Calculated properties

| Compound | Symmetry | Theory | Remark | Result |
|---|---|---|---|---|
| O6PmRa2Ru | Fm-3m, No. 225 | r2SCAN meta-GGA | 4f levels left out | convex hull distance ΔE_hull 0.0 meV per atom; crystal density 8.42 g/cm^3; μ_net without 4f moments 0.00 μB per formula unit; E_form (SOC) -2.608 eV per atom |
| MgRh4Zn8 | I4/mmm, No. 139 | r2SCAN meta-GGA | - | Vzz(Mg) 1.38 ×10²¹ V/m²; ηQ(Mg) 0.00; magnitude of e²qQ/h at the Mg site 6.62 MHz; Mg NQR frequency ν_NQR (highest line) 1.99 MHz; Vzz(Rh) -12.1 ×10²¹ V/m²; ηQ(Rh) 0.16 |
| Cs2NpS4Sn | P2/m, No. 10 | r2SCAN+rVV10 | - | atomic volume 29.9 Å³ per atom |
| AuNiZn | P2_1/m, No. 11 | r2SCAN meta-GGA | - | magnitude of e²qQ/h at the Zn site 6.25 MHz; Zn NQR frequency ν_NQR (highest line) 1.80 MHz |